Simulation summary

Crystal & Method & Remark & Result \\
\hline
SiO$_2$(amorphous)/HfO$_2$(largely crystalline) with a layer of 50% B–50% In mixed oxide & r2SCAN with HSE06's opening & a learned potential made the glass & calculated electronic band gap of the slab model 4.357 eV \\
monolayer hafnium diselenide in contact with cobalt(10$\bar{1}$0) & r2SCAN+rVV10 & - & unrelaxed W$_{sep}$ 1.071 J m-2; interlayer distance 2.094 Å; WF of the contact 4.838 eV; VL shift on addition of the two-dimensional layer -0.028 eV \\
junction between aluminum phosphide and In$_{0.8125}$Al$_{0.1875}$As$_{0.25}$P$_{0.75}$ grown on GaAs(001) & HSE06+SOC & - & barrier height for electrons going from the first layer to the second layer 0.256 eV; barrier height for holes going from the first layer to the second layer -0.592 eV; calculated energy gap of the first layer 1.886 eV; calculated energy gap of the second layer 1.550 eV \\
a-AlO$_{1.09}$N$_{0.27}$ on top of InGaAs$_2$ & dielectric-dependent PBE0 & a learned potential made the glass; this method failed its lab check & calculated electronic band gap of the insulating layer 5.923 eV \\
CuZn(110)/lanthanum scandate (001) (orthorhombic perovskite type) & r2SCAN+rVV10 & this method failed a lab check: a work of adhesion's change between two substrates & ideal work of separation 1.14 J m-2; W$_{ad}$ (capped at 2γ_metal) 1.14 J m-2; Young's contact angle 107 ° \\
germanium monosulfide (001) on a SrZrN$_2$(10$\bar{1}$4) substrate & r2SCAN+rVV10 with HSE06 band edges & - & barrier height for holes going from the film to the substrate 0.21 eV; barrier height for electrons going from the substrate to the film 0.75 eV \\
calcium(001)/scandium nitride (001) (rock salt type) & r2SCAN+rVV10 & this method failed its lab check & ideal work of separation 0.89 J m-2; W$_{ad}$ (capped at 2γ_metal) 0.89 J m-2; Young's contact angle 52 ° \\
a-Y$_{0.8}$Zr$_{0.2}$O$_{1.6}$ on top of gallium antimonide & dielectric-dependent PBE0 & a learned potential made the glass; this method failed its lab check & calculated electronic band gap of the insulating layer 5.606 eV \\
lanthanum fluorosulfide (001) on a tetragonal barium titanate (100) substrate & r2SCAN+rVV10 with HSE06 band edges & - & barrier height for holes going from the film to the substrate 0.25 eV; barrier height for electrons going from the substrate to the film -0.68 eV \\
I-43d Y2C3(100) on I4/mmm K2HgO2(001) & r2SCAN+rVV10 & - & minimum atom–atom distance between film and substrate 2.00 Å; interfacial dipole shift 1.71 eV \\
CaMg$_2$Sb$_2$(0001) with a tungsten mononitride (10$\bar{1}$2) overlayer & r2SCAN+rVV10 & - & minimum atom–atom distance between film and substrate 2.06 Å; interfacial dipole shift 1.58 eV \\
silver iodide (100) on a copper indium telluride (001) substrate, coincidence cell 3 & r2SCAN+rVV10 with HSE06 band edges & not checked against measurements & barrier height for holes going from the film to the substrate -0.61 eV; barrier height for electrons going from the substrate to the film 0.83 eV \\